According to PET-OMat-S (machine-learned potential), InGaN2 (P-4m2) (-2% biaxial strain parallel to (100)) has an E_strain of 10.46 meV/atom and a mean in-plane stress (negative in compression) of -6.195 GPa.